Simulation summary

orthorhombic Sc2Zr5Al (space group Amm2, #38) was studied in r2SCAN, where its unscreened plasma energy of free electrons equals 2.00 eV, its lowest plasmon equals 15.20 eV, its plasmonic quality −ε1/ε2 at 633 nm equals 0.18, its sunlight absorbed by an opaque piece equals 38 %, its daylight through a 10 nm film equals 21 % and its width of hyperbolic range equals 0.00 eV.